We ran DFT (LDA) on an isolated Ca solute atom in 211 MAX phase Zr2AlC and found that its Ca dissolution enthalpy under solute-saturated conditions is 0.71 eV and its ΔV_rel(Ca) is 6.1 Å³.